DFT results

monoclinic MgMoF5 (C2/c)
functional: r2SCAN+U
effective mass of electrons along the crystallographic c axis: 1.2 m_e
m_e* along b: 12 m_e